Formula  Space group  System  Functional  Electron work function [eV]
Pt3O4  Pm-3n  (100) surface  r2SCAN  6.17
rhombohedral IrPtSb$_3$  R$\bar{3}$  (01$\bar{1}$2) facet  r2SCAN  4.65